Computed values

## Y-substituted GaN in the layered hexagonal phase, kept flat, with Y at 33.3% cation-site occupancy, epitaxially strained to the (0001) plane of the wurtzite phase at +2% biaxial strain, single Ga₃₂Y₁₆N₄₈ SQS
r²SCAN+rVV10 results
remark: the same calculation in HSE06 missed its lab check
theoretical band gap (counting any defect levels): 1.7 eV